DFT results

With PBEsol, we obtain for half-Heusler NbFeSb (at 12 gigapascals) a bulk modulus of 236 GPa. With r2SCAN, we obtain for Li2AlZn (F-43m) (1:1 superlattice) a bulk modulus of 49 GPa. In experiments on MgH2 (P42/mnm), the bulk modulus is 45 GPa (TiO2 type). Calculations on α-MgH2 (P42/mnm) with PBEsol yield a bulk modulus of 52 GPa. As measured, AlAs (zincblende, F-43m) at ambient pressure has a bulk modulus of 77 GPa. With PBEsol, we obtain for AlAs (at 6 gigapascals) a bulk modulus of 97 GPa. In the lab, C (diamond, Fd-3m) shows a bulk modulus of 445 GPa (adiabatic). With PBEsol, we obtain for lonsdaleite (C) a bulk modulus of 451 GPa. As measured, LiCl (Fm-3m) has a bulk modulus of 29.7 GPa (ultrasonic). With PBEsol, we obtain for rock-salt LiCl (Fm-3m) a bulk modulus of 35 GPa. As measured, unstrained GeO2 (rutile type, P42/mnm) has a bulk modulus of 250 GPa. With PBEsol, we obtain for argutite (GeO2) (+3% (001) biaxial strain) a bulk modulus of 169 GPa. With PBE, we obtain for HfSiC2 (P-4m2) a bulk modulus of 173 GPa. With PBEsol, we obtain for K4BrCl3 (Pm-3m) a bulk modulus of 18 GPa. Calculations on B2 ZrOs with AM05 yield a bulk modulus of 228 GPa. Calculations on Hf2TiC2N (P3m1) with PBEsol yield a bulk modulus of 259 GPa. Calculations on InAlPAs (P3m1) (-0.75% (0001) biaxial strain) with PBEsol yield a bulk modulus of 73 GPa.